Calculations on MoSnMgO6 (space group P42nm) with r2SCAN yield a non-SOC r2SCAN band gap of 1.51 eV.
Calculations on C14H20N2O10 (space group P-1) with r2SCAN yield a non-SOC r2SCAN band gap of 2.91 eV.
Calculations on C13H13BrO3 (space group Cc) with r2SCAN yield a non-SOC r2SCAN band gap of 4.04 eV.
Calculations on C11H10Cl4N2Pd (space group P-1) with r2SCAN yield a non-SOC r2SCAN band gap of 2.56 eV.
With r2SCAN, we obtain for PdRb3F5 (space group P4/mbm) a non-SOC r2SCAN band gap of 2.80 eV.
Calculations on Cs2NiF6 (cesium hexafluoronickelate(IV)) (space group Fm-3m) with r2SCAN yield a non-SOC r2SCAN band gap of 2.51 eV.
Calculations on (H3O)BePO4 (space group Pna21) with r2SCAN yield a non-SOC r2SCAN band gap of 6.27 eV.
With r2SCAN, we obtain for Sr3AsP (space group C2/c) a non-SOC r2SCAN band gap of 1.27 eV.
Calculations on FrTlS (space group Pnma) with r2SCAN yield a non-SOC r2SCAN band gap of 1.88 eV.
Calculations on Cd2GeI6 (space group R-3m) with r2SCAN yield a non-SOC r2SCAN band gap of 2.21 eV.
With r2SCAN, we obtain for LaNaKCl5 (space group C2/c) a non-SOC r2SCAN band gap of 5.03 eV.
With r2SCAN, we obtain for SrAu2S4O16 (space group C2/m) a non-SOC r2SCAN band gap of 2.30 eV.